Simulation summary

At the r²SCAN level, an O atom (bonded to 1 In, 1 Ga and 2 Zn; 3.90 Å from the defect) at interstitial H (charge +1; as a hydroxyl; nearest metals Ga at 2.4 Å, Ga at 2.4 Å, Zn at 2.4 Å, Ga at 2.8 Å and Zn at 3.1 Å) in a-In–Ga–Zn–O with cation ratio In:Ga:Zn = 1:4:1 (remark: such values missed their lab check; a learned potential made the glass) shows a C_Q (e²qQ/h) of ¹⁷O of 1.96 MHz and an asymmetry η$_{Q}$ of the quadrupole coupling tensor of 0.65.